| Formula | Case | Theory | Remark | Zero-point energy (ZPE) contribution to the transition state energy, referenced to the isolated molecule and the empty glass [eV] |
|---|---|---|---|---|
| amorphous Y2Si2O7 | reaction Si-O + HF → Si-F + H-O of one molecule with one Si-O bond, at one 1.57 Å bond picked for a low transition state, with the attacked Si bonded to 4 O, and the leaving O to 1 Si and 2 Y at angles of 125° and 140° to the bond | r²SCAN+rVV10 | a learned potential made the glass; other bonds change too; the highest of 2 saddles; the attacked bond doesn't fully break | 0.05 |